{"formula": "BaAl4Se7", "sg": "Pmn21", "case": "(210) surface", "xc": "r2SCAN", "ionization energy [eV]": 5.33}
{"formula": "Sc7In8NbF48", "sg": "R-3", "xc": "PBE0", "remark": "the magnetic order is undecided", "magnetic moment [μB per atom]": 0.03}